{"formula": "H6 Pt1 Rb2", "sg": "Fm3̄m", "xc": "HSE06", "calculated lowest direct bandgap [eV]": 5.117}
{"formula": "Cs2 I5 Li3(010) surface", "sg": "C2/m", "case": "4.7-Å-thick slab", "xc": "HSE03+SOC", "calculated lowest direct bandgap [eV]": 4.594}